The (11-1) surface of ordered CuBSe1.5S0.5 (C2, no. 5) was studied in r2SCAN, where its surface energy σ equals 0.28 J m⁻².

The (101) surface of GaMg2Pt2 (C2/c, no. 15) was studied in r2SCAN, where its surface energy σ equals 1.11 J m⁻².